Calculated properties

We ran AM05 on Ti₄N₄SO (Cm) (remark: doubtful: the cell and its end members may not have kept one structure) and found that its ΔH_mix relative to Ti₂N₂O (Cmc21) and Ti₂N₂S (Cmc21) is 2.789 meV/atom.